DFT results

Ni(EtCp)2 adsorbed on Al-terminated Ni2Al3(10-11) by rev-vdW-DF2 (remark: this method missed its lab check on binding energies) => ΔG_ads (harmonic approximation, 200 °C, 10 Pa) -0.52 eV, ΔG_ads (harmonic approximation, 300 °C, 10 Pa) -0.19 eV, ΔG_ads (harmonic approximation, 400 °C, 10 Pa) 0.14 eV
CH3CHCHC(CH3)O on η2-CuAl(001) with mixed Al/Cu termination (cell axes ordered b < c < a) by r2SCAN+rVV10//rev-vdW-DF2 (remark: the same calculation in rev-vdW-DF2 missed its lab check on binding energies) => ΔG_ads (harmonic approximation, 200 °C, 10 Pa) -1.52 eV, ΔG_ads (harmonic approximation, 300 °C, 10 Pa) -1.22 eV, ΔG_ads (harmonic approximation, 400 °C, 10 Pa) -0.92 eV